Simulation summary

| Formula | Symmetry | Case | Theory | Result | measured |
|---|---|---|---|---|---|
| AlGaNP | #7 | 2:2 superlattice | r²SCAN+D3(BJ) | density of states within about 0.4 eV of the Fermi level 0.052 states/eV per atom | - |
| otavite (CdCO3) | #167 | - | MACE-MPA-0 (machine-learned potential) | energy of formation -1.52 eV per atom | formation enthalpy = -750.6 kJ/mol (otavite, 298 K) |